Computed values

When RbLu(O$_{2}$)$_{2}$ (space group I$\bar{4}$2d) is calculated with r²SCAN, the atomic volume is 16 Å³ per atom.

When Hg$_{3}$AsS$_{4}$Br (space group P6$_{3}$mc) is calculated with DD-r2SCANH with spin-orbit coupling, the DD-r2SCANH minimum direct gap minus fundamental gap is 0.23 eV.

When LiSi2Sb3 (space group Imm2) is calculated with HSEsol, the density ρ is 4.39 g/cm3 and the decomposition energy (negative if stable) is 188 meV per atom.

When ScNiAs (space group P6$_{3}$mc) is calculated with r²SCAN, the magnetic moment is 0.0 μB per atom.